According to hybrid DFT (HSE06), the (110) surface plane of PtPd2Cu (Cmcm) (d_slab = 10.8 Å) has an electron work function of 4.98 eV.